First-principles data

With r²SCAN, we obtain for the (100) surface of KNa2VO4 (I-42m) (5.7 Å film) an electron affinity of 1.95 eV.
With HISS, we obtain for the (101) surface of ScCuOS (P4/nmm) (9.9 Å film) an electron affinity of 2.82 eV.
With BEEF-vdW, we obtain for the (110) surface of half-Heusler TiRhSb (10.7 Å thick) an electron affinity of 4.31 eV.
Calculations on the (100) surface of ordered Ga0.6Al0.4P (Imm2) (7.7 Å thick) with r²SCAN yield an electron affinity of 4.15 eV.
Calculations on the (100) surface of LaYO2Te (I4mm) (8.0 Å film) with PBEsol yield an electron affinity of 1.45 eV.
With optPBE-vdW, we obtain for the (100) surface of Hg3STe2 (Imm2) (6.7 Å thick) an electron affinity of 4.70 eV.
With r2SCAN+D3(BJ), we obtain for a 2D sheet of NaCN4H3O (Pmma) (2 layers thick) an electron affinity of 1.93 eV.
With PBEsol+D3, we obtain for the (11-20) surface of MgCu2Se2 (R-3m) (15.7 Å thick) an electron affinity of 4.14 eV.
With GAM, we obtain for the (11-20) surface of KPF6 (R-3) (11.0 Å thick) an electron affinity of 1.67 eV.
Calculations on the (11-20) surface of LaLuO3 (P3m1) (7.5 Å thick) with r²SCAN yield an electron affinity of 1.04 eV.
Calculations on the (001) surface of BaAg2GeS4 (I222) (4.0 Å thick) with LDA yield an electron affinity of 3.91 eV.
Calculations on a (10-10) film of Na3Sr3Sb2Bi (about 14 Å thick (on the ordered crystal's own axes)) with vdW-DF3-opt1 yield an electron affinity of 2.64 eV.
With r2SCAN+D3(BJ), we obtain for a 2D sheet of LiTlCl4 (C2/m) (1L nanosheet) an electron affinity of 5.64 eV.
With r²SCAN, we obtain for a (001) film of Sr5Sn2 (about 8 Å thick) an electron affinity of 2.75 eV.
With PBEsol, we obtain for the (100) surface of Mg3SSe2 (Immm) (3.8 Å thick) an electron affinity of 3.47 eV.
With PBEsol+D3, we obtain for the (110) surface of Mg2SSe (I-42d) (12.3 Å film) an electron affinity of 3.20 eV.